Computed values

PBEsol ΔSCF on r2SCAN+rVV10 geometries gives an N atom (bonded to 2 C and Si) of intact adsorbed SiH3(NiPr2) on fluorinated m-HfO2(-111) at a coverage of 18.3 F atoms nm⁻² (surface concentration Γ = 0.76 nm⁻²) (remark: not checked against measurements; the surface is metastable, as it has a lower form; a bond of the surface opens) a N 1s binding energy shift relative to N bonded to 2 C and Si in gas-phase SiH3(NiPr2) of 0.20 eV.
DFT-r2SCAN predicts that o-HfO2 (Pca2₁, polar) with 3.12% of O sites vacant and uncompensated (Hf32O62 supercell in its lowest-energy orientation, clamped to the 0% biaxially strained (111) plane of the polar phase) (remark: not checked against measurements) has an energy difference from the polar Pca2_1 film, E − E_film(Pca2_1) of 0.0 meV per formula unit.